crystal & case & theory & remark & initial-state contribution to the Ga 1s binding energy shift from the average over Ga atoms in the defect-free film [eV] & initial-state Ga 1s core-level shift (CLS) from the same atom's binding energy in the pristine structure [eV] \\
\hline
a-InGaZnO₄ (low density, 5.53 g/cc) & Ga atom (neighbours O at 1.80, 1.81, 1.84 and 1.95 Å; nearest metal Zn at 3.06 Å; 2.32 Å from the defect) at interstitial H (charge +1; as a hydroxyl; nearest metals Ga at 2.3 Å, Zn at 2.6 Å, Zn at 2.9 Å, Zn at 3.6 Å and Zn at 3.6 Å) & r2SCAN & not checked against measurements; a learned potential made the glass; includes a lasting rearrangement of the glass; without the cell's charged background, about 0.2 eV higher per unit of positive charge; with the core hole its sign may differ & -0.14 & 0.53 \\